Simulation summary

According to r2SCAN, an O vacancy near the interface of amorphous HfO2 on amorphous SiO2 (0.8 Å into the amorphous SiO2 from interface 1) (remark: one site in one model; a nearby site is lower; a lower state of another sort isn't counted; the same calculation in HSE06 missed its lab check) has a thermodynamic charge-state transition energy (+2/0) measured from the valence band top of amorphous HfO2 of 1.19 eV.